Computed values

| formula | system | functional | remark | core-level Ga 2p3/2 binding-energy shift (relative to the substrate's own line) [eV] |
|---|---|---|---|---|
| amorphous InGaZnO4 with 6.9 OH per nm² | surface Ga atom (bonded to 4 O, and to N of the adsorbate; 0.8 Å below the adsorbate-free surface's top heavy atom) beside intact adsorbed Zr(NMe2)4, coverage 0.86 per nm² | PBEsol ΔSCF on r²SCAN+rVV10 geometries | its lab check passed, but had no case like this; one small patch, and a learned potential made the glass; the surface is metastable, as it has a lower form; at best metastable, as a reacted form is lower | 0.03 |